Computed values

Task: estimate the r²SCAN result for the (0001) facet of beryllium niobium nitride Be4Nb4N7 (space group P6_3/m).
Answer: surface energy 1.93 J/m2